DFT results

HSE06 gives tetragonal SrIr$_2$As$_2$ [I4/mmm] a DOS within ~0.2 eV of E$_F$ of 0.327 states/eV per atom. PBEsol predicts that trigonal Hf$_4$Al$_2$CN [P$\bar{3}$m1] has a DOS within ~0.2 eV of E$_F$ of 0.363 states/eV per atom, an arithmetic mean of the Voigt and Reuss shear moduli of 110.6 GPa, a modulus of elasticity (Hill average) of 267.5 GPa, a stiffness matrix element C11 of 299.9 GPa, a stiffness matrix element C12 of 67.89 GPa and a stiffness matrix element C13 of 96.98 GPa. r2SCAN predicts that Cu5Ge [C2/m] has a DOS within ~0.2 eV of E$_F$ of 0.293 states/eV per atom. LDA predicts that cubic RuCu$_2$Ti [F$\bar{4}$3m] has a DOS within ~0.2 eV of E$_F$ of 0.317 states/eV per atom and a mean Fermi velocity ⟨v$_F$⟩ of 3.546 10⁵ m/s. rev-vdW-DF2 gives Heusler ScPd$_2$Sn [Fm$\bar{3}$m] a DOS within ~0.2 eV of E$_F$ of 0.510 states/eV per atom and a mean Fermi velocity ⟨v$_F$⟩ of 4.913 10⁵ m/s. HSE12s predicts that rhombohedral Ti$_2$AuC [R3m] has a DOS within ~0.2 eV of E$_F$ of 0.809 states/eV per atom and a mean Fermi velocity ⟨v$_F$⟩ of 2.138 10⁵ m/s. OFR2 gives hexagonal Ta$_2$SiC [P6$_3$/mmc] (constrained to the Ta$_2$GaC lattice) a DOS within ~0.2 eV of E$_F$ of 0.508 states/eV per atom. LDA predicts that TiZrSn2P2 [P4mm] has a DOS within ~0.2 eV of E$_F$ of 0.512 states/eV per atom.